First-principles data

Task: estimate the LAK on r2SCAN geometries result for a Zn atom (bonded to 5 O; 3.42 Å from the defect) at an O vacancy holding two H (charge 0; as two H on metals; the missing O was bonded to 1 In and 3 Zn; nearest metals Zn at 1.9 Å, Zn at 2.1 Å, Zn at 2.2 Å, In at 2.3 Å and Zn at 3.0 Å) in a-In-Zn-O (cation ratio In:Zn = 1:3) (remark: such values missed their lab check; a learned potential made the glass).
Answer: nuclear quadrupole coupling constant C_Q of ⁶⁷Zn 20.8 MHz

Task: estimate the r2SCAN result for a Zn atom (bonded to 4 O; 3.02 Å from the defect) at an O vacancy holding two H (charge 0; as two H on metals; the missing O was bonded to 2 In and 2 Zn; nearest metals In at 2.1 Å, Zn at 2.2 Å, Zn at 2.3 Å, In at 2.3 Å and Zn at 3.3 Å) in amorphous In-Zn oxide (In:Zn = 2:1) (remark: such values missed their lab check; a learned potential made the glass; the sign means little, as η is near 1).
Answer: nuclear quadrupole coupling constant C_Q of ⁶⁷Zn -20.7 MHz and electric field gradient asymmetry parameter 0.90

Q: What does HSE06 on r2SCAN geometries give for a Zn atom (bonded to 4 O; to 5 O without the defect; 3.67 Å from the defect) at interstitial H (charge -1; as a hydroxyl; nearest metals Zn at 2.4 Å, Ga at 2.6 Å, Ga at 2.7 Å, Zn at 3.0 Å and Ga at 3.0 Å) in In-Ga-Zn oxide (amorphous, 1:1:2 metal atomic ratio) (remark: such values missed their lab check; a learned potential made the glass; metals trap two of the electrons, and in HSE06 such forms are almost never as stable as charge +1)?
A: The nuclear quadrupole coupling constant C_Q of ⁶⁷Zn is -30.7 MHz.

Q: What does r2SCAN give for a Zn atom (bonded to 5 O at 1.98 to 2.35 Å) in non-crystalline InGaZnO4 (quenched structure 1, no defects) (remark: such values missed their lab check; a learned potential made the glass)?
A: The nuclear quadrupole coupling constant C_Q of ⁶⁷Zn is 16.5 MHz and the electric field gradient asymmetry parameter is 0.10.

Q: What does HSE06 on r2SCAN geometries give for a Zn atom (bonded to 4 O; 3.30 Å from the defect) at an O vacancy (charge +2; the missing O was bonded to 1 In and 3 Zn; nearest metals Zn at 2.2 Å, Zn at 2.6 Å, In at 2.7 Å, Zn at 2.7 Å and Zn at 3.3 Å) in In-Ga-Zn oxide (amorphous, 3:1:1 metal atomic ratio) (remark: such values missed their lab check; a learned potential made the glass)?
A: The nuclear quadrupole coupling constant C_Q of ⁶⁷Zn is -16.8 MHz.

Task: estimate the HSE06 on r2SCAN geometries result for a Zn atom (bonded to 4 O at 1.90 to 2.09 Å) in a-Ga-Zn-O (cation ratio Ga:Zn = 1:2) (quenched structure 2, no defects) (remark: such values missed their lab check; a learned potential made the glass).
Answer: nuclear quadrupole coupling constant C_Q of ⁶⁷Zn 22.9 MHz

Q: What does LAK on r2SCAN geometries give for a Zn atom (bonded to 4 O; to 5 O without the defect; 2.25 Å from the defect) at interstitial H (charge +1; as a hydroxyl; nearest metals Zn at 2.3 Å, Zn at 2.3 Å, Zn at 2.7 Å, Zn at 2.7 Å and Ga at 2.8 Å) in amorphous In-Ga-Zn oxide (In:Ga:Zn = 2:1:3) (remark: such values missed their lab check; a learned potential made the glass)?
A: The nuclear quadrupole coupling constant C_Q of ⁶⁷Zn is 18.2 MHz.

Q: What does r2SCAN give for a Zn atom (bonded to 5 O; 2.98 Å from the defect) at interstitial H (charge -1; as H on metal; nearest metals In at 1.9 Å, Zn at 1.9 Å, Zn at 3.0 Å, In at 3.1 Å and In at 3.3 Å) in amorphous In-Ga-Zn oxide (In:Ga:Zn = 5:1:6) (remark: such values missed their lab check; a learned potential made the glass; usually not the lowest form at this charge; the sign means little, as η is near 1)?
A: The nuclear quadrupole coupling constant C_Q of ⁶⁷Zn is -19.4 MHz and the electric field gradient asymmetry parameter is 0.90.

Q: What does r2SCAN give for a Zn atom (bonded to 4 O; 3.88 Å from the defect) at interstitial H (charge -1; as H on metal; nearest metals Zn at 1.7 Å, In at 1.9 Å, Zn at 2.8 Å, Zn at 2.9 Å and Zn at 3.2 Å) in In-Ga-Zn oxide (amorphous, 1:3:6 metal atomic ratio) (remark: such values missed their lab check; a learned potential made the glass; usually not the lowest form at this charge)?
A: The nuclear quadrupole coupling constant C_Q of ⁶⁷Zn is -24.9 MHz and the electric field gradient asymmetry parameter is 0.81.

Task: estimate the r2SCAN result for a Zn atom (neighbours O at 1.94, 2.10 and 2.13 Å; H at 1.68 Å; nearest metal Zn at 2.71 Å; 1.68 Å from the defect) at interstitial H (charge -1; as H on metal; nearest metals Zn at 1.7 Å, Zn at 2.0 Å, Zn at 2.2 Å, Zn at 3.0 Å and Ga at 3.2 Å) in a-Ga-Zn-O (cation ratio Ga:Zn = 1:5) (remark: such values missed their lab check; a learned potential made the glass; usually not the lowest form at this charge).
Answer: nuclear quadrupole coupling constant C_Q of ⁶⁷Zn 24.3 MHz and electric field gradient asymmetry parameter 0.42

Q: What does HSE06 on r2SCAN geometries give for a Zn atom (neighbours O at 1.93, 1.97 and 2.20 Å; H at 1.59 Å; nearest metal Zn at 2.78 Å; 1.59 Å from the defect) at an O vacancy holding one H (charge -1; as H on metal; the missing O was bonded to 2 In and 1 Zn; nearest metals In at 1.6 Å, In at 1.8 Å, Zn at 2.3 Å, In at 3.2 Å and In at 3.3 Å) in a-In-Zn-O (cation ratio In:Zn = 1:1) (remark: such values missed their lab check; a learned potential made the glass; the structure isn't a minimum in HSE06; it may ionize in a larger cell; metals trap two of the electrons, and in HSE06 such forms are almost never as stable as charge +1)?
A: The nuclear quadrupole coupling constant C_Q of ⁶⁷Zn is 34.0 MHz and the electric field gradient asymmetry parameter is 0.49.

Task: estimate the HSE06 on r2SCAN geometries result for a Zn atom (bonded to 4 O; 3.39 Å from the defect) at an O vacancy (charge 0; the missing O was bonded to 4 In; nearest metals In at 2.0 Å, In at 2.0 Å, In at 2.5 Å, In at 3.0 Å and Zn at 3.4 Å) in In-Ga-Zn oxide (amorphous, 10:1:1 metal atomic ratio) (remark: such values missed their lab check; a learned potential made the glass; it may ionize in a larger cell; the sign means little, as η is near 1).
Answer: nuclear quadrupole coupling constant C_Q of ⁶⁷Zn 14.6 MHz

Task: estimate the r2SCAN result for a Zn atom (bonded to 5 O; 2.74 Å from the defect) at an O vacancy (charge 0; the missing O was bonded to 2 In and 1 Ga; nearest metals Ga at 1.6 Å, In at 1.9 Å, In at 2.6 Å, Zn at 2.7 Å and Zn at 2.9 Å) in In-Ga-Zn oxide (amorphous, 2:1:1 metal atomic ratio) (remark: such values missed their lab check; a learned potential made the glass).
Answer: nuclear quadrupole coupling constant C_Q of ⁶⁷Zn 9.0 MHz and electric field gradient asymmetry parameter 0.19

Task: estimate the HSE06 on r2SCAN geometries result for a Zn atom (bonded to 3 O at 1.84 to 1.92 Å) in a-In-Zn-O (cation ratio In:Zn = 1:2) (quenched structure 1, no defects) (remark: such values missed their lab check; a learned potential made the glass).
Answer: nuclear quadrupole coupling constant C_Q of ⁶⁷Zn 58.7 MHz

Task: estimate the HSE06 on r2SCAN geometries result for a Zn atom (bonded to 4 O at 1.94 to 2.05 Å) in In-Ga-Zn oxide (amorphous, 1:1:4 metal atomic ratio) (quenched structure 3, no defects) (remark: such values missed their lab check; a learned potential made the glass).
Answer: nuclear quadrupole coupling constant C_Q of ⁶⁷Zn -21.8 MHz

Q: What does r2SCAN give for a Zn atom (bonded to 4 O; 3.68 Å from the defect) at an O vacancy (charge 0; the missing O was bonded to 1 In, 1 Ga and 2 Zn; nearest metals Zn at 1.5 Å, Ga at 1.7 Å, In at 1.9 Å, Zn at 2.6 Å and Zn at 3.6 Å) in In-Ga-Zn oxide (amorphous, 2:1:2 metal atomic ratio) (remark: such values missed their lab check; a learned potential made the glass; the sign means little, as η is near 1)?
A: The nuclear quadrupole coupling constant C_Q of ⁶⁷Zn is 28.7 MHz and the electric field gradient asymmetry parameter is 0.99.